Task: estimate the r²SCAN result for FePtF6 [P-31c, #163] (no spin).
Answer: energy relative to the ferromagnetically initialized state 1675 meV per Fe atom

Q: What does SevenNet-0 (machine-learned potential) give for TaW2Ge [Ama2, #40]?
A: The G_Hill is 84.56 GPa, the E_Hill is 229.1 GPa, the Poisson's ratio (Voigt–Reuss–Hill average) is 0.355, the longitudinal sound speed in the polycrystalline material is 4.812 km s⁻¹, the transverse acoustic velocity vT in polycrystalline form is 2.284 km s⁻¹ and the θD from the mean sound velocity is 304.2 K.

Q: What does HSE06 give for ScCu2GeP [I4mm, #107] (on the lattice of YCu2GeP)?
A: The D(E) averaged from about 0.2 eV below to about 0.2 eV above EF is 0.425 states/eV per atom.

Task: estimate the r2SCAN0 result for Rb2CuCrI6 [P-3m1] (remark: doubtful).
Answer: calculated bandgap 2.1 eV

Task: estimate the r²SCAN result for NaLiScSbS4 [P2/m, #10] (remark: doubtful).
Answer: mh* (harmonic average over directions) 0.328 mₑ

Task: estimate the r²SCAN result for Co2O3 [Ia-3, #206].
Answer: heat of formation -1.2 eV/atom

Q: What does PBEsol give for Al2TiO5 [Pnnm, #58]?
A: The electron effective mass is 2.02 mₑ.

Q: What does rMS-RPBEl give for TiWPt2Al4 [Pmm2, #25] (-3% biaxial strain in the (001) plane, other dimensions held)?
A: The D(E) averaged from about 0.2 eV below to about 0.2 eV above EF is 0.479 states/eV per atom.

Q: What does rVV10 give for Sr2SI2 [R-3m, #166] (remark: without LO-TO splitting)?
A: The maximum zone-center phonon frequency (no LO-TO splitting) is 213 1/cm.

Q: What does HSE06+D3 give for C5FeO5 [C2/c, #15] (at 6 GPa) (remark: doubtful)?
A: The mh* (harmonic average over directions) is 4.849 mₑ.

Task: estimate the PET-OMat-S (machine-learned potential) result for Fe4IrRhSi2 [P-4m2, #115].
Answer: volume per atom 12 Å³/atom

Task: estimate the PBEsol result for ZrPt5Ag2 [I4/mmm, #139] (on the lattice of ZrPt5Cu2).
Answer: D(E) averaged from about 0.2 eV below to about 0.2 eV above EF 0.504 states/eV per atom, G_Hill 99.27 GPa, E_Hill 270.2 GPa, single-crystal elastic constant C11 433.6 GPa, single-crystal elastic constant C12 215.3 GPa and single-crystal elastic constant C13 310.9 GPa

Q: What does PET-OMat-S (machine-learned potential) give for Co3Ni4 [R3, #146]?
A: The minimum optical phonon frequency ω_min at the Γ point (imaginary modes negative) is 175.7 1/cm.

Task: estimate the r²SCAN result for Ca2VO4 [I4/mmm].
Answer: net magnetic moment μ 0.1 Bohr magnetons per atom

Q: What does MACE-MPA-0 (machine-learned potential) give for ordered Sn0.375Ge0.25Si0.375 [P3m1, #156] (at 1 GPa)?
A: The volume per atom is 26 Å³/atom.

Q: What does PBEsol give for Zr4NbC4 [I4/m, #87] (remark: without LO-TO splitting)?
A: The maximum zone-center phonon frequency (no LO-TO splitting) is 643 1/cm.

Q: What does LDA give for In4Te2SeS [R3m, #160]?
A: The volume per atom is 30 Å³/atom.

Task: estimate the r2SCAN+D3(BJ) result for C6H4ClNO2 [P1] (at 2 GPa) (remark: without LO-TO splitting).
Answer: maximum zone-center phonon frequency (no LO-TO splitting) 3236 1/cm

Task: estimate the MACE-MPA-0 (machine-learned potential) result for Mo4Cu3 [Fmmm, #69] (remark: without LO-TO splitting).
Answer: maximum zone-center phonon frequency (no LO-TO splitting) 210 1/cm

Q: What does r²SCAN give for Au2Sn [Fm-3m, #225]?
A: The heat of formation is 0.0 eV/atom.

Q: What does optB88-vdW give for CaIrAl4Si2 [P4/mmm]?
A: The volume per atom is 19 Å³/atom.

Q: What does r²SCAN give for BaTlO3 [Pm-3m, #221]?
A: The Poisson's ratio (Voigt–Reuss–Hill average) is 0.288, the longitudinal sound speed in the polycrystalline material is 4.748 km s⁻¹, the transverse acoustic velocity vT in polycrystalline form is 2.592 km s⁻¹ and the θD from the mean sound velocity is 342.7 K.

Q: What does PET-OMat-S (machine-learned potential) give for HfTiV2N4 [Pmm2] (+1.6% uniaxial strain along [001])?
A: The volume per atom is 10 Å³/atom.

Task: estimate the r²SCAN result for Ag4Ir5 [I4/mmm, #139].
Answer: heat of formation 0.1 eV/atom

Task: estimate the PET-MAD-S 1.6+D3(BJ) (machine-learned potential) result for WSSe [Pm, #6].
Answer: volume per atom 19 Å³/atom

Task: estimate the r²SCAN result for Co5PtNi2 [I4/mmm, #139].
Answer: net magnetic moment μ 1.4 Bohr magnetons per atom

Q: What does r²SCAN give for In2AlBN4 [Amm2, #38]?
A: The volume per atom is 11 Å³/atom.

Task: estimate the OFR2 result for TiNb3CN3 [P3m1, #156] (-0.8% biaxial strain in the (0001) plane).
Answer: D(E) averaged from about 0.2 eV below to about 0.2 eV above EF 0.416 states/eV per atom, strain energy per atom 1.419 meV atom⁻¹ and average in-plane stress (σxx + σyy)/2 (tensile > 0) -2.767 GPa

Q: What does LAK give for NaC [Immm, #71]?
A: The calculated bandgap is 3.8 eV.

Q: What does BEEF-vdW give for RhSbS [Pmn21]?
A: The heat of formation is -0.5 eV/atom.

Q: What does MS1 give for CeIrGa3 [I4mm] (remark: doubtful: it includes the strain energy of another functional's geometry)?
A: The heat of formation is -0.7 eV/atom.

Q: What does PBEsol give for ZrSn3O8 [Cm, #8]?
A: The volume per atom is 14 Å³/atom.